Computed values

compound; method; remark; result
Ca₂Nb₂O₇(110) (Fd3̄m) on top of ZnS(110) (F4̄3m); r²SCAN+rVV10; -; "work of interfacial separation 0.70 J/m2; minimum distance across the interface d_min 2.02 Å; interface dipole potential step ΔV -0.82 eV"
Ru(0001) in contact with PbF₂(110); r²SCAN+rVV10; this method failed a lab check: a work of adhesion's change between two substrates; "work of separation (WoS) 0.84 J/m2; adhesion work (no more than twice the surface energy of the metal) 0.84 J/m2; Young–Dupré contact angle 138 degrees"
ZrB₁₂(110) (Fm3̄m) on top of Gd₂Sn₂O₇(110) (Fd3̄m); r²SCAN+rVV10; this method failed a lab check: work of separation; work of interfacial separation 1.85 J/m2
Pt(001) in contact with polar orthorhombic hafnia-structured HfO₂(110); r²SCAN+rVV10; this method failed a lab check: a work of adhesion's change between two substrates; "work of separation (WoS) 1.77 J/m2; adhesion work (no more than twice the surface energy of the metal) 1.77 J/m2; Young–Dupré contact angle 107 degrees"
Rb₂PtC₂(101̄0) (P3̄m1) on top of InSbS₃(001) (Pnma); r²SCAN+rVV10; -; "work of interfacial separation 0.28 J/m2; minimum distance across the interface d_min 3.33 Å; interface dipole potential step ΔV -2.12 eV"
GaP(110) (F4̄3m) on top of La₂O₂S(011̄1) (P3̄m1); r²SCAN+rVV10; -; "work of interfacial separation 0.75 J/m2; minimum distance across the interface d_min 1.92 Å; interface dipole potential step ΔV 1.57 eV"
CdS(101̄0) (P6₃mc) on top of GaAs(111)B (F4̄3m); r²SCAN+rVV10; -; "work of interfacial separation 1.05 J/m2; minimum distance across the interface d_min 2.23 Å; interface dipole potential step ΔV 0.89 eV"
AgMg(110) on Si-ended Ti3SiC2(0001) (312 MAX structure); r²SCAN+rVV10; -; "work of separation (WoS) 2.21 J/m2; adhesion work (no more than twice the surface energy of the metal) 2.18 J/m2; Young–Dupré contact angle 0 degrees; interfacial spacing d 2.09 Å"
SrPd₂(100) (Fd3̄m) on top of MgS(100) (Fm3̄m); r²SCAN+rVV10; this method failed a lab check: work of separation; work of interfacial separation 1.05 J/m2
TiN(001) in contact with Nb₂C(011̄1); r²SCAN+rVV10; -; "work of separation (WoS) 3.01 J/m2; adhesion work (no more than twice the surface energy of the metal) 3.01 J/m2; Young–Dupré contact angle 46 degrees; interfacial spacing d 2.07 Å"
Rh(111) (Fm3̄m) on top of InSe(0001) (P6̄m2); r²SCAN+rVV10; this method failed a lab check: work of separation; work of interfacial separation 1.15 J/m2
Co(0001) in contact with Li₂O(111); r²SCAN+rVV10; this method failed a lab check: a work of adhesion's change between two substrates; "work of separation (WoS) 0.65 J/m2; adhesion work (no more than twice the surface energy of the metal) 0.65 J/m2; Young–Dupré contact angle 138 degrees"
BaHBr(101) (P4/nmm) on top of ZnSe(110) (F4̄3m); r²SCAN+rVV10; -; "work of interfacial separation 0.45 J/m2; minimum distance across the interface d_min 1.69 Å; interface dipole potential step ΔV -0.97 eV"
ScAs(100) (Fm3̄m) on top of MoSi₂(001) (I4/mmm); r²SCAN+rVV10; -; "work of interfacial separation 1.46 J/m2; minimum distance across the interface d_min 2.39 Å; contact potential -0.26 eV"
BaNb₂O₆(010) (C222₁) on top of Sc₂S₃(001) (Fddd); r²SCAN+rVV10; -; "work of interfacial separation 0.96 J/m2; minimum distance across the interface d_min 2.02 Å; interface dipole potential step ΔV -1.02 eV"
Pd(001) in contact with quartz-structured GeO₂(0001); r²SCAN+rVV10; this method failed a lab check: a work of adhesion's change between two substrates; "work of separation (WoS) 0.53 J/m2; adhesion work (no more than twice the surface energy of the metal) 0.53 J/m2; Young–Dupré contact angle 138 degrees"
InSe(0001) (R3m) on top of AlGaAs₂(100) (P4̄m2) [zincblende (110)]; r²SCAN+rVV10; -; "work of interfacial separation 0.20 J/m2; minimum distance across the interface d_min 3.48 Å; interface dipole potential step ΔV 0.00 eV"
Ru(0001) in contact with BeAl₂O₄(100); r²SCAN+rVV10; this method failed a lab check: a work of adhesion's change between two substrates; "work of separation (WoS) 1.74 J/m2; adhesion work (no more than twice the surface energy of the metal) 1.74 J/m2; Young–Dupré contact angle 118 degrees"
Sn₂S₃(001) (Pnma) on top of As₂S₃(010) (P2₁/c); r²SCAN+rVV10; -; "work of interfacial separation 0.24 J/m2; minimum distance across the interface d_min 3.25 Å; interface dipole potential step ΔV 0.09 eV"
Cmcm ZrSi2(010) on R-3m MgCN2(01-12); r²SCAN+rVV10; this method failed a lab check: work of separation; work of interfacial separation 1.03 J/m2
F-43m AlAs(110) on R-3m RbLaO2(10-14); r²SCAN+rVV10; -; "work of interfacial separation 0.74 J/m2; minimum distance across the interface d_min 1.74 Å; interface dipole potential step ΔV 2.14 eV"
MoSi₂(001) (I4/mmm) on top of V₃Ge(100) (Pm3̄n); r²SCAN+rVV10; -; "work of interfacial separation 4.13 J/m2; minimum distance across the interface d_min 2.41 Å; contact potential 0.93 eV"
Im-3m V(111) on R3m Sb2TeSe2(0001); r²SCAN+rVV10; this method failed a lab check: work of separation; work of interfacial separation 2.49 J/m2
SrZn₂As₂(0001) (P3̄m1) on top of CdS(0001)A (P6₃mc); r²SCAN+rVV10; -; "work of interfacial separation 0.92 J/m2; minimum distance across the interface d_min 2.54 Å; interface dipole potential step ΔV 0.32 eV"